Compound & Space group & Case & Theory & Remark & Result \\
\hline
the gas-phase dissociation OsI4 → OsI3 + I & - & - & ωB97M-V//ωB97X-D3(BJ) & not checked against measurements & bond dissociation energy (BDE) at 0 K 1.90 eV \\
the aqueous cleavage of the Ge-Ge bond of GeH(GeH3)(OH)-GeH3 (a cluster model of germanium) by OH⁻ & - & 3 further explicit waters, etchant at 1 mol/L, associative path & r2SCAN-D4/SMD//B3LYP-D4 & this method missed its lab check & relative Gibbs energy of the post-reaction complex (25 °C, separated reactants as zero) 12.6 kJ mol⁻¹ \\
amorphous SiO2 with 4.1 Si-CH3 per nm² & - & etch step (*O)2Si(CH3)2 + H2O(g) → (*O)2Si(CH3)(OH) + CH4(g) (H2O replacing CH3), at the Si that starts bonded to O at 1.64, O at 1.65, C at 1.84 and C at 1.85 Å, whose 1.85 Å bond breaks, 1.45 nm² cell & HSE06-D3(BJ)//r2SCAN+rVV10 & one patch of a glass that a learned potential made; one site of one small amorphous model & calculated E$_{gap}$ (thin slab, incl. surface states, before reaction) 6.96 eV; HOMO level of the slab before the etch step (E$_{vac}$ = 0) -7.94 eV; lowest unoccupied level of the slab relative to the vacuum level before reaction -0.98 eV; calculated energy gap E$_{g}$ of the thin slab with its surface states at the transition state 6.43 eV \\
Ta_Mo–H_ad complex in free-standing monolayer 2H-MoS$_{2}$ & - & - & rev-vdW-DF2 & the same atoms are lower as another defect; a lower bound, as the guest's own compounds aren't counted; not checked against measurements & formation energy in the neutral charge state (Mo-rich, bcc Ta and H$_{2}$ gas as the Ta and H reservoirs) -0.02 eV; formation energy in the neutral charge state (S-rich, bcc Ta and H$_{2}$ gas as the Ta and H reservoirs) -2.70 eV \\
subsurface interstitial N under the ferromagnetic Co(0001) surface & - & areal nitrogen concentration 2.1 nm⁻², lowest-energy configuration with the atom in the first 2.15 Å below the surface & RPBE on rescaled rev-vdW-DF2 geometries & the same calculation in rev-vdW-DF2 missed its lab check on pure metals & E$_{abs}$ = E(host + N) − E(host) − [E(NH$_{3}$, gas) − 3/2 E(H$_{2}$, gas)] 1.88 eV; energy referenced to nitrogen adsorbed on the surface 1.13 eV \\
cubic C & Fd-3m, no. 227 & under negative hydrostatic pressure & GGA-PBEsol & - & stress under hydrostatic tension at 0.8% mean linear strain 10.3 GPa; stress under hydrostatic tension at 2% mean linear strain 24.0 GPa; stress under hydrostatic tension at 4% mean linear strain 42.5 GPa; stress under hydrostatic tension at 6% mean linear strain 56.7 GPa; stress under hydrostatic tension at 8% mean linear strain 67.2 GPa; stress under hydrostatic tension at 10% mean linear strain 74.7 GPa \\
gas-phase dissociative ionization e⁻ + Zr(NMe2)(OH)2 → Zr(OH)2 + NMe2⁺ + 2 e⁻ & - & - & r2SCAN-D4//ωB97X-D3(BJ) & not checked against measurements; a ground state's spin is unsure; the ion is taken intact, though it has a lower isomer & 0 K thermochemical limit for the reaction 12.48 eV \\
wurtzite GaN & P6$_{3}$mc, no. 186 & Si$_{\mathrm{N}}$ center, spin-polarized, total moment 0 μB at charge state +5 and 1 μB at charge state +4 & HISS & it has rearranged away from the named sites; one charge is never the lowest (negative U); the same atoms are lower as another defect; an unsure charge correction; this method missed its lab check & (+5/+4) defect level above the top of the valence band 1.10 eV; (+5/+4) defect level below the bottom of the conduction band 2.96 eV \\
Si(110)–SiO$_{2}$ interface & - & Si atom (bonded to 3 Si at 2.35 to 2.40 Å; 2.2 Å from the defect's centre; 4.6 Å into the Si from the interface) at a Si vacancy (charge -1; spin moment 1 μB; 4.8 Å into the Si from the interface) in a stack & HSE & one small model of the interface & net charge on Si from ground-state IAO population analysis -0.14 e \\
bare (110)-oriented molybdenum surface & - & F atom (in F4Mo; bonded to Mo) of reacted MoF6 (split into F4Mo (on Mo) and 2 × F (on Mo)), surface concentration Γ = 0.89 nm⁻² & r2SCAN ΔSCF on r2SCAN+rVV10 geometries & its lab check passed, but had no case like this; other products may be lower & F 1s BE (vs. E$_{F}$, one-point calibration to experiment) 683.84 eV \\
gaseous WCl2Br & - & name: bromodichlorotungsten & ωB97M-V//ωB97X-D3(BJ) & not checked against measurements & vertical ionization energy 8.44 eV; electron affinity (vertical) 1.53 eV; EA_ad 1.94 eV; vertical detachment energy (VDE) of the anion 2.63 eV \\
one Br atom replacing one Si atom 4.1 Å under the Si-terminated (10-12) face of NbSi$_{2}$ & - & - & RPBE on rescaled rev-vdW-DF2 geometries & the same calculation in rev-vdW-DF2 missed its lab check on pure metals & E$_{f}$(Br_Si) vs. HBr(g) − 0.5 H$_{2}$(g) and solid Si 3.49 eV \\
H-saturated Ge(100)-(2×1) dimer surface, one H per dimer atom & - & reaction Ge-H* + HfCl4 → Ge-HfCl3* + HCl (ligand exchange on a hydrogen-ended surface), 1.28 nm² supercell & RPBE//r2SCAN+rVV10 & not checked against measurements & adsorption energy prior to reaction, negative for binding 0.52 eV; reaction energy from separated reactants to separated products 1.51 eV; reaction energy from separated reactants to adsorbed products, before desorption 1.68 eV; energy of desorption of the gaseous product -0.17 eV \\
monoclinic HfO$_{2}$ & P2$_{1}$/c, no. 14 & Ca$_{\mathrm{Hf}}$ center, direction-averaged, q = -2, n$_{def}$ = 1e20 cm⁻³, carrier-phonon scattering not included & HSE06 (partly with r2SCAN force constants) + T-matrix and Boltzmann transport & the same calculation in r2SCAN missed its lab check on dopants that give free carriers; the host's anharmonic force constants fit less well than usual & phonon thermal conductivity at 300 K with the defect's mass mismatch but unchanged force constants 12.3 W/(m K) \\
gaseous ZrCl3(OtBu)⁻ & - & doublet, anion of: (tert-butoxo)trichlorozirconium & ωB97X-D3(BJ) & - & largest Cl–Zr–O bond angle 136 degrees \\
clean InP(110) surface & - & Ga atom (in C2H6Ga; bonded to 2 C, and to P of the surface) of reacted GaMe3 (split into C2H6Ga (on P) and CH3 (on In)), surface concentration Γ = 0.68 nm⁻² & r2SCAN ΔSCF on r2SCAN+rVV10 geometries & not checked against measurements; other products may be lower & Ga 2p3/2 core-level shift with respect to Ga bound to 3 C in gaseous Ga(CH3)3 -0.73 eV; initial-state part of the Ga 2p3/2 shift (relative to Ga bonded to 3 C in gaseous GaMe3) 1.44 eV; final-state (screening) part of the Ga 2p3/2 shift (relative to Ga bonded to 3 C in gaseous GaMe3) -2.17 eV \\
[Zn(C$_{2}$HO$_{4}$)(H$_{2}$O)$_{4}$]+ in aqueous media & - & octahedral, singlet, ligand bound by 2 carboxyl O, protonated at carboxyl O; ligand, in any protonation state: oxalate & ωB97M-V/SMD//B3LYP-D4 with no outer waters & - & highest occupied orbital eigenvalue ε$_{H}$ -10.507 eV; E(LUMO) (may correspond to a diffuse state) 0.354 eV; Gibbs energy of solvation in a continuum solvent -400.9 kJ mol⁻¹; dipole moment μ about the centre of mass 17.80 D \\
the gas-phase reaction AlCl2F → AlCl2 + F & - & - & rev-vdW-DF2//PBE0-D3(BJ) & not checked against measurements & Δ$_{r}$H(298 K) 639.8 kJ mol⁻¹ \\
W (110), bare & - & reaction Mo(MeCp)(CO)2(NO) → O* + C8H7MoNO2* (Mo(MeCp)(CO)2(NO) = dicarbonyl(methylcyclopentadienyl)(nitrosyl)molybdenum), surface cell area 1.13 nm² & r2SCAN+rVV10 & not checked against measurements & energy of the adsorbed products relative to the separated reactants -11.29 eV \\
gaseous Y(NH2)3⁻ & - & doublet, anion of: triamidoyttrium & ωB97X-D3(BJ) & - & distance from the yttrium centre to a ligand nitrogen atom 2.194 Å; nitrogen–yttrium–nitrogen angle 110 degrees \\
clean TiN(100) surface & - & MoOCl4 adsorbed on a full inhibitor layer of acetic acid (bound by AcOH → C2H3O2* + ½ H2; 5.6 per nm²), in-plane cell area 1.78 nm², pressure of the gas 10 Pa & transition-state theory on optB88-vdW//r2SCAN+rVV10 & not checked against measurements; each molecule is taken to wait as the bound ion; the adsorbed precursor is ionized, so this holds only at about one per cell; with estimated vibrations & log10(θ) at adsorption-desorption equilibrium for the intact molecule, 400 °C, reactions ignored 0.0 \\
gaseous SiMe3(NHiPr) & - & - & PBE0-D3(BJ) & - & total dipole moment 0.44 D; energy of the highest-lying occupied molecular orbital -6.34 eV; calculated ε$_{LUMO}$ − ε$_{HOMO}$ 6.08 eV; E$_{ZPVE}$ 580.8 kJ mol⁻¹; S°_298 464 J/(mol K); calculated harmonic wavenumber of the strongest IR absorption band 850 cm-1 \\
transformation of CH$_{3}$C(O)OOH plus Si(GeH$_{3}$)$_{4}$ into CH$_{3}$COOH plus Si(GeH$_{3}$)$_{3}$(OGeH$_{3}$) under aqueous conditions & - & solutes in molecular (undissociated) form, 1 M in pure water, implicit solvation only & DLPNO-CCSD(T)/CBS//B3LYP-D4 plus ωB97M-V/SMD solvation & checked against only a few measurements & Gibbs free energy of reaction at 25 °C -405.8 kJ mol⁻¹ \\
antiparallel bilayer of HfS2 with its upper layer shifted 5/12 of the cell's long diagonal from AbC CbA stacking & - & sites lettered from the bottom, anions in capitals, AbC AcB is at 1/3 & r2SCAN+rVV10 & not checked against measurements & energy measured from that of the AbC AcB stacking sequence 6.63 meV per unit cell; interlayer distance between facing atomic planes 3.141 Å; change in electrostatic potential from the bottom vacuum to the top vacuum 23.1 mV \\